DFT results

[LAK on r2SCAN geometries] underdense amorphous InGaZnO4 of density 5.24 g/cm³, In atom (neighbours O at 2.10, 2.12, 2.20 and 2.33 Å; nearest metal Zn at 3.15 Å; 2.35 Å from the defect) with the most spin in its sphere at an O vacancy holding one H (charge 0; as H on metal; the missing O was bonded to 1 In, 1 Ga and 1 Zn; nearest metals Ga at 1.9 Å, Zn at 2.3 Å, In at 2.3 Å, Zn at 2.7 Å and In at 3.2 Å) (remark: a learned potential made the glass; it may ionize in a larger cell; this form is never the stable one in HSE06): net s spin on the atom (in its PAW sphere) = 0.224 electrons, net p spin on the atom (in its PAW sphere) = 0.088 electrons, net d spin on the atom (in its PAW sphere) = -0.006 electrons